Within HSE06+D3(BJ), ZrTaSn2S8 (P2/m) (+1.2% biaxial strain in the (100) plane) is found to have a calculated energy gap of 0.00 eV. orthorhombic VAg3Se4 (Ima2, No. 46) was studied in DFT (PBEsol), where its ΔE_f equals -0.15 eV/atom. Within HSE06+D3, carbon dioxide-III (Cmce, No. 64) (uniaxially strained by -2.4% along [100]) is found to have a calculated lowest direct band-gap energy E_dir of 8.807 eV and a directionally averaged hole effective mass (harmonic mean) of 2.906 mₑ. trigonal WCsSO6 (P312, No. 149) was studied in r2SCAN meta-GGA, where its density of states within about 0.2 eV of the Fermi energy equals 0.223 states/eV per atom.